{"formula": "complex of one nitrogen vacancy and 2 fluorine atoms near the interface of Al2O3 on Al0.25Ga0.75N(0001)", "case": "Al2O3/Al0.25Ga0.75N interface 1, gallium-polar (0001) orientation of the Al0.25Ga0.75N, 1.5 Å into the Al0.25Ga0.75N", "xc": "HISS", "remark": "one site in one model; the defect moves or rebonds away from this site; not checked against measurements", "binding energy (positive if bound) relative to 2 free F atoms (charge +2 before and after) [eV]": 6.65}
{"formula": "amorphous mixed oxide of indium, gallium and zinc in the atomic proportions 2:3:1", "case": "Zn atom (bonded to 4 O; to 5 O without the defect; 3.56 Å from the defect) at interstitial H (charge -1; as H on metal; nearest metals Zn at 1.6 Å, Ga at 1.7 Å, Ga at 3.2 Å, Ga at 3.5 Å and Zn at 3.6 Å)", "xc": "HSE06 on r²SCAN geometries", "remark": "such values missed their lab check; a learned potential made the glass; usually not the lowest form at this charge", "quadrupole coupling C_Q of ⁶⁷Zn [MHz]": 26.4}
{"formula": "adsorbate-free Ir(111) surface", "case": "ordered monolayer of the thiol C11H22S (R-SH → RS* + ½ H2, R = undec-10-enyl)", "xc": "rev-vdW-DF2", "remark": "this kind of calculation missed its lab check", "packing density with the lowest energy per molecule (out of 3.93, 4.49 and 5.24) [molecules/nm²]": 3.93}
{"formula": "free-standing 2H-MoSe2 monolayer with Ag at the Mo site", "xc": "hybrid DFT (HSE06)", "remark": "such values missed their lab check", "transition level above valence band (+1/0) [eV]": 0.29, "transition level below conduction band (+1/0) [eV]": 1.69, "transition level relative to the vacuum level (+1/0) [eV]": -5.43, "transition level above valence band (0/-1) [eV]": 1.34, "transition level below conduction band (0/-1) [eV]": 0.64, "transition level relative to the vacuum level (0/-1) [eV]": -4.39}
{"formula": "cubic ordered Ga0.25Al0.75P", "sg": "P-43m, No. 215", "case": "Mg interstitial (Mg_i), ordered alloy", "xc": "DFT (r2SCAN)", "distance from the Mg atom to its nearest neighbour, P (charge 0) [Å]": 2.41}
{"formula": "a-InGaO (In:Ga = 1:5)", "case": "O atom (bonded to 3 Ga; 2.83 Å from the defect) at an O vacancy with one H 2.8 Å away (charge -1; as H on metal; the missing O was bonded to 3 Ga; the metals nearest to the vacant site are Ga at 1.5 Å, Ga at 1.7 Å, Ga at 2.2 Å, Ga at 3.2 Å and Ga at 3.3 Å)", "xc": "HSE06 on r²SCAN geometries", "remark": "such values missed their lab check; a learned potential made the glass; metals trap two of the electrons, and in HSE06 such forms are almost never as stable as charge +1", "quadrupole coupling C_Q of ¹⁷O [MHz]": 5.43}
{"formula": "aqueous oxidation of the Si-Sb bond of SiH2(OH)-SbH2 (a cluster model of antimony-doped silicon) by peracetic acid", "case": "reactants plus 3 explicit H2O, etchant conc. 1 M, multistep oxidative route", "xc": "PBE0-D3(BJ)/SMD//B3LYP-D4", "remark": "this method missed its lab check", "Gibbs energy of the intermediate relative to the separated reactants (adduct, 25 °C) [kJ/mol]": 74.2, "Gibbs energy of the second transition state relative to the separated reactants (Sb-O forms, Si-Sb breaks, O-O breaks and 2 H transfers, 25 °C) [kJ/mol]": 73.8}
{"formula": "initially bare GaN(10-10), after replacing 2.0 N per nm² by 3 Br each", "case": "removal of one surface atom as GaBr3(g), A = 0.99 nm² per surface cell", "xc": "HSE06//r²SCAN+rVV10", "remark": "not checked against measurements; an upper bound", "removal energy (at the easiest site found, with any ligands taken from the surface) [eV]": 3.41}
{"formula": "a-InGaO (In:Ga = 1:1)", "case": "O atom (bonded to 1 In and 2 Ga; 3.32 Å from the defect) at interstitial H (charge -1; as a hydroxyl; nearest metals In at 2.4 Å, Ga at 2.4 Å, Ga at 2.5 Å, Ga at 2.8 Å and Ga at 3.1 Å)", "xc": "HSE06 on r²SCAN geometries", "remark": "such values missed their lab check; a learned potential made the glass; it may ionize in a larger cell; metals trap two of the electrons, and in HSE06 such forms are almost never as stable as charge +1", "quadrupole coupling C_Q of ¹⁷O [MHz]": 5.85}
{"formula": "a-GaZnO (Ga:Zn = 1:1)", "case": "O atom (bonded to 4 Zn; 3.63 Å from the defect) at interstitial H (charge -1; as a hydroxyl; nearest metals Zn at 2.5 Å, Zn at 2.6 Å, Zn at 3.0 Å, Ga at 3.0 Å and Zn at 3.2 Å)", "xc": "DFT (r2SCAN)", "remark": "such values missed their lab check; a learned potential made the glass; metals trap two of the electrons", "quadrupole coupling C_Q of ¹⁷O [MHz]": 1.92, "field-gradient asymmetry η": 0.62}
{"formula": "bare Mo(110)", "case": "band of the torsion of CH3 bonded to three Mo (mixed with the rock of CH3 bonded to three Mo; one mode per cell) at the reacting site after the step AlMe2(OiPr) → AlMe(OiPr)* + Me*, 1.1 nm² cell", "xc": "r²SCAN+rVV10", "remark": "not checked against measurements; the product may have lower forms", "infrared intensity (per cell, field normal to the surface) [km/mol]": 0.0}
{"formula": "ordered Hf0.5Zr0.5O2", "sg": "Pc, No. 7", "case": "La–W defect pair (La_Zr–W_Hf), polar orthorhombic phase, Hf and Zr in alternate (001) planes, charge -1, spin 1, about C1 symmetry, nucleus: O with 1 W at 2.10 Å, 2 Zr at 2.15 to 2.32 Å and 1 Hf at 2.21 Å, 2.1 Å from the atom with the most spin", "xc": "r²SCAN on HSE06 geometries", "remark": "in a test radical the isotropic part was over 25% off the all-electron value", "isotropic ¹⁷O hyperfine coupling a [MHz]": -2.26, "axial ¹⁷O hyperfine coupling b (A∥ = a + 2b) [MHz]": 1.58}
{"formula": "cubic Ni", "sg": "Fm-3m, No. 225", "case": "freestanding [100]-oriented nanowire, 0.73 nm in diameter,, 14 atoms in one repeat length", "xc": "DFT (PBEsol)", "remark": "a lower magnetic state may have been missed", "density of states at the Fermi level [states/(eV atom)]": 2.02}
{"formula": "amorphous In-Ga-Zn oxide (In:Ga:Zn = 1:2:1)", "case": "O atom (bonded to 2 In, 1 Ga and 1 Zn; 2.68 Å from the defect) at an O vacancy holding one H (charge +1; as H on metal; the missing O was bonded to 1 In and 2 Ga; nearest metals Ga at 1.8 Å, In at 2.3 Å, Zn at 2.8 Å, Zn at 2.8 Å and Zn at 3.1 Å)", "xc": "HSE06 on r²SCAN geometries", "remark": "such values missed their lab check; a learned potential made the glass", "quadrupole coupling C_Q of ¹⁷O [MHz]": 2.35}
{"formula": "amorphous mixed oxide of indium, gallium and zinc in the atomic proportions 5:1:6", "case": "O atom (bonded to 3 In and 1 Zn; 3.90 Å from the defect) at an O vacancy holding one H (charge +1; as H on metal; the missing O was bonded to 4 Zn; nearest metals Zn at 1.9 Å, Zn at 1.9 Å, Zn at 1.9 Å, Zn at 2.2 Å and Ga at 3.4 Å)", "xc": "HSE06 on r²SCAN geometries", "remark": "such values missed their lab check; a learned potential made the glass", "quadrupole coupling C_Q of ¹⁷O [MHz]": 2.00}
{"formula": "amorphous InGaZnO4 with 6.9 OH per nm²", "case": "band of the Ga-O stretch of OH bonded to Ga (the lower in wavenumber of 2 such; one mode per cell) at the reacting site after the step O-H* + AlMe3 → O-AlMe2* + CH4, 1.2 nm² cell", "xc": "rev-vdW-DF2", "remark": "not checked against measurements; one small patch, and a learned potential made the glass; the product may have lower forms", "infrared intensity (per cell, field normal to the surface) [km/mol]": 6.2}
{"formula": "interstitial O near the Si(001)/Si4O5N2 interface", "case": "5.4 Å into the Si from interface 1, bonded to 2 Si at charge 0", "xc": "HISS", "remark": "one site in one model; shallow levels aren't counted", "stable charge across the gap of Si [e]": 0.00}
{"formula": "monoclinic ZrO2", "sg": "P21/c", "case": "C on O's site next to Ge on Zr's site, charge +1, spin 1/2, on the O site with 4 Zr at a mean 2.21 Å, about C1 symmetry, nucleus: Zr with 7 O at 2.02 to 2.33 Å, 3.24 Å from the atom with the most spin", "xc": "DD-PBE0 on HSE06 geometries", "remark": "this charge is never the stable one", "quadrupole coupling eQVzz/h of ⁹¹Zr [MHz]": -38.2, "net spin on the atom (in its Voronoi cell) [electrons]": 0.009}
{"formula": "cubic ordered In0.75Al0.25As", "sg": "P-43m, No. 215", "case": "Ar interstitial (Ar_i), chemically ordered alloy, elemental reservoirs (Δμi = 0 for all species)", "xc": "r²SCAN+rVV10 with HSE06 band edges", "remark": "a lower state may be missing; not checked against measurements", "formation energy with Fermi level in mid gap [eV]": 3.28, "most stable charge with Fermi level in mid gap [e]": 0.00}
{"formula": "reaction Ni(CH3CH(CH2)CH3)Cl* + H* → NiCl* + CH3CH(CH3)CH3* on Al-terminated NiAl(100)", "xc": "harmonic transition-state theory on r²SCAN+rVV10//rev-vdW-DF2", "remark": "the same calculation in rev-vdW-DF2 missed its lab check on barriers", "log10 of the forward rate constant in s⁻¹ (200 °C, per site at unit coverages)": 1.9, "log10 of the forward rate constant in s⁻¹ (300 °C, per site at unit coverages)": 3.9, "log10 of the forward rate constant in s⁻¹ (400 °C, per site at unit coverages)": 5.4, "log10 of the backward rate constant in s⁻¹ (300 °C, per site at unit coverages)": 8.3}
{"formula": "C on N's site in a stack of amorphous HfO2 and amorphous SiO2 between TiN(001) electrodes with 1.7 more O per nm²", "case": "in the electrode's outer plane at interface 1 (with the amorphous HfO2), at a site bonded to 5 Ti, 8.6×10¹³ per cm²", "xc": "DFT (r2SCAN)", "remark": "one site in one model", "length of the C atom's shortest bond, to Ti [Å]": 2.050, "Bader charge of the C atom [e]": -1.75}
{"formula": "4H-SiC(000-1), with one H on each top C atom", "case": "etch step (*Si)CH3 + *Si-H → *Si-*Si + CH4(g) (CH4 leaving, with a neighbour's H; once the site has reacted with 2 H2), 0.98 nm² cell", "xc": "RPBE//r²SCAN+rVV10", "remark": "not checked against measurements; may include the relief of strain in an etched pit; on the hexagonally stacked one of this polytype's two terraces; other bonds change too", "reaction energy (to the adsorbed products, before desorption) [eV]": -1.57}
{"formula": "TaBr5* scission to TaBr4* + Br* on Si-terminated TaSi2 (10-12) precovered by 6.5 Br nm⁻²", "case": "lateral cell area: 1.53 nm²", "xc": "RPBE//rev-vdW-DF2", "remark": "the clean surface was searched harder than the layer; only an estimate, as no saddle converged; it binds differently on the clean surface", "energy of the transition state less that on the clean surface, both relative to the gas [eV]": 2.03}
{"formula": "monoclinic Ga2O3", "case": "substitutional vanadium impurity at the Ga site, lowest formation energy configuration for each q", "xc": "hybrid DFT (HSE06)", "remark": "the supercell may bias an open shell's anisotropy; not checked against measurements", "transition level above the valence band top at a hydrostatic volume change of -1.5% (+1/0) [eV]": 2.392, "transition level above the valence band top at a hydrostatic volume change of +1.5% (+1/0) [eV]": 2.309, "transition level above the valence band top at -2% biaxial strain in the (001) plane (+1/0) [eV]": 2.446, "transition level above the valence band top at +2% biaxial strain in the (001) plane (+1/0) [eV]": 2.157, "transition level above the valence band top at -1% strain under uniaxial stress along [100] (+1/0) [eV]": 2.374, "transition level above the valence band top at +1% strain under uniaxial stress along [100] (+1/0) [eV]": 2.325}